First-principles data

crystal & symmetry & functional & remark & result \\
\hline
CsCuF6 & R-3m & r2SCAN & - & hull distance 25 meV/atom; cohesive energy (E_coh) 2.88 eV/atom; ρ_calc 3.76 g cm⁻³ \\
Sc3Rh4Cu & R-3m, No. 166 & r2SCAN & - & ε″ (interband, 0.5 eV) 48; ε″ (interband, 0.75 eV) 41; ε″ (interband, 1 eV) 40; ε″ (interband, 1.25 eV) 39; ε″ (interband, 1.5 eV) 27; ε″ (interband, 2 eV) 15 \\
La2Rh4AuGe3 & P-4m2 & r2SCAN & - & density of states at the Fermi level with spin-orbit coupling 0.50 per eV per atom \\
BaNi2Ga9 & P6/mmm & r2SCAN & - & occupation n_4p per Ga atom 2.1; occupied Ga 4p band centre relative to E_F -4.25 eV \\
Tl3Nd2YTe6 & C2/m, No. 12 & r2SCAN+rVV10 & - & cell volume per atom 35.3 Å³ per atom \\
Cs3LaTb2Te6 & C2/m & r2SCAN+rVV10 shifted to the HSE06 gap & 4f levels left out & calculated blueshift of the absorption onset from the bandgap 0.71 eV; direct absorption edge (α = 10 μm⁻¹) 2.83 eV; direct contribution to the absorption coefficient at 589 nm 0.00 per μm; maximum theoretical PV efficiency for a 0.5-micrometer-thick absorber (direct absorption only) 6.3 % \\
Mn3Pd2Pt3 & Cmmm & r2SCAN & - & occupation n_3d per Mn atom 5.4; occupied Mn 3d band centre relative to E_F -3.08 eV; occupation n_4d per Pd atom 9.3; occupied Pd 4d band centre relative to E_F -3.02 eV; occupation n_5d per Pt atom 9.1; occupied Pt 5d band centre relative to E_F -3.15 eV \\
K2ZrAs2S6 & P-3, No. 147 & r2SCAN+rVV10 & - & electron DOS effective mass 6.9 m₀; effective density of states in the conduction band at 300 K 4.5e+20 cm⁻³; CB1–CB2 separation 0.48 eV; effective hole mass 1.6 m₀; m*_DOS,h 5.7 m₀; effective DOS N_v (T = 300 K) 3.5e+20 cm⁻³ \\